Calculated properties

At the r2SCAN+D3(BJ) level, triclinic WMo₃S₄Se₄ [No. 1] shows a volume of 19.2 Å3/atom. According to BLYP, tetragonal AuPtCa₂N [No. 123] has a near-Fermi-level density of states (DOS, window half-width ≈ 0.2 eV) of 0.500 states/eV per atom.